Computed values

| Compound | Space group | lab value | Functional | n_max − n_min | Refractive index |
|---|---|---|---|---|---|
| ZnSiO3 (zinc metasilicate) | Pnma | ZnSiO3 (amorphous): refractive index 1.65 (at 589 nm) | r2SCAN, of the electrons alone, at long wavelengths | 0.007 | 1.939 |
| defect pyrochlore silver metaantimonate | - | - | r2SCAN, of the electrons alone, at long wavelengths | 0.000 | 2.064 |
| zinc orthosilicate-IV | - | Zn2SiO4 (willemite, R-3): size of the birefringence 0.03 (at 589 nm), refractive index 1.69 (at 589 nm, single value) | HSE06, of the electrons alone, at long wavelengths | 0.025 | 1.739 |
| ScGa7N8 | Cm | - | r2SCAN, of the electrons alone, at long wavelengths | 0.028 | 2.368 |